| Crystal | Symmetry | System | Theory | Remark | Result |
|---|---|---|---|---|---|
| monoclinic HfO2 | P21/c | Ba on Hf's site next to F on O's site, on the O site with 3 Hf neighbours at a mean 2.08 Å, net spin 0 μB at charge +1 and 1 μB at charge 0 | HISS | a lower electronic state was found; one charge is never the lowest (negative U); the carrier changes its orbital on the way; the host also self-traps holes; such barriers missed their lab check, and real ones can be far lower | classical capture barrier from the configuration-coordinate curves (hole capture at charge 0) 0.12 eV; Marcus capture barrier (hole capture at charge 0) 0.17 eV |
| baddeleyite (ZrO2) | - | Pb substituting for Zr (PbZr), total magnetic moment 1 μB for q = +1 and 0 μB for q = 0 | HSE06 hybrid DFT | from an extrapolated curve; such barriers missed their lab check, and real ones can be far lower | classical capture barrier from the configuration-coordinate curves (electron capture at charge +1) 1.57 eV |
| rhombohedral LaAlO3 | - | N substituting for O (NO), total magnetic moment 2 μB for q = +1 and 1 μB for q = 0 | DD-r²SCAN | one charge is never the lowest (negative U); the spin is unsure; the carrier changes its orbital on the way; from an extrapolated curve; such barriers missed their lab check, and real ones can be far lower | classical capture barrier from the configuration-coordinate curves (electron capture at charge +1) 2.45 eV |
| 4H-SiC | - | N–S complex (N_{i}–S_{C}), at the h site of C, total magnetic moment 1 μ_B for q = 0 and 0 μ_B for q = -1, metastable configuration for q = 0 | HISS | one charge is never the lowest (negative U); such barriers missed their lab check, and real ones can be far lower | classical capture barrier from the configuration-coordinate curves (electron capture at charge 0) 0.42 eV; Marcus capture barrier (electron capture at charge 0) 0.54 eV; Marcus capture barrier (hole capture at charge -1) 0.34 eV |